Computed values

With DFT-HSE06, we obtain for neutral V_{Se} (next to 1 In and 3 Mg) in Mg2CuInSe4 (No. 8) (32-site supercell) a theoretical HOMO-LUMO gap of 0.840 eV. With DFT-HSE06, we obtain for Cl_{O} in β-lead(IV) oxide (sublattice concentration 1/16) a theoretical HOMO-LUMO gap of 0.000 eV. Calculations on a neutral Ni-on-S antisite in NiSO4 (Cmcm) (36-atom cell) with N12 (remark: not the ground state) yield a theoretical HOMO-LUMO gap of 0.188 eV. Calculations on Pb substituting for In (site 2 of 3) in Sc5In3N8 (P4mm) (16.7% Pb) with DFT-r2SCAN yield a theoretical HOMO-LUMO gap of 0.000 eV.